compound  symmetry  system  method  remark  result
Be3N2  P6_3/mmc  temperature: 300, grain: 20  Boltzmann equation in PET-MAD, on a structure that the potential relaxed and DFT didn't  -  mean lattice thermal conductivity at 300 K by the Boltzmann equation in a learned potential 19.41 W/(m K); lattice thermal conductivity in its best direction at 300 K by the Boltzmann equation in a learned potential 20.94 W/(m K); lattice thermal conductivity in its worst direction at 300 K by the Boltzmann equation in a learned potential 18.65 W/(m K); ratio of the best direction's lattice thermal conductivity to the worst's at 300 K by the Boltzmann equation in a learned potential 1.12; mean lattice thermal conductivity with one isotope of each element at 300 K by the Boltzmann equation in a learned potential 19.62 W/(m K); mean width of the phonons, as a share of their frequency, at 300 K by the Boltzmann equation in a learned potential 2.90 %
VHfO4  P2_1/c  -  r2SCAN+U  the magnetic order is undecided  largest atomic moment 0.84 μB; magnetisation 0.18 T; lead of parallel spins over the best other order 0.0 meV per magnetic atom
Rb2Ge2O3  I2_13  -  r2SCAN+rVV10  -  theoretical least direct gap 1.99 eV
LiSc2O3  C2/m  -  DFT-r2SCAN  -  magnetic moment 0.00 μB per atom
In4Sb3As  P-43m  -  r2SCAN+rVV10  -  density 5.66 g/cm³; energy above competing phases 15 meV/atom; cohesive energy 2.98 eV/atom; states at Fermi level 0.002 per eV per atom
NaLi2Ti4O8  P-4m2  -  DFT-r2SCAN  -  magnetic moment 0.00 μB per atom
chalcopyrite InLiTe2(102) slab  -  -  r2SCAN+rVV10  -  surface energy 0.45 J/m²
zinc-blende MgSe  -  temperature: 300  Boltzmann equation in r2SCAN+rVV10  -  mean lattice thermal conductivity in r2SCAN with dispersion forces at 300 K 25.4 W/(m K); lattice thermal conductivity in its worst direction at 300 K by the Boltzmann equation in r2SCAN 25.41 W/(m K); ratio of the best direction's lattice thermal conductivity to the worst's at 300 K by the Boltzmann equation in r2SCAN 1.00; mean width of the phonons, as a share of their frequency, at 300 K by the Boltzmann equation in r2SCAN 0.69 %; share of the lattice thermal conductivity that is tunnelling between modes at 300 K by the Boltzmann equation in r2SCAN 0.69 %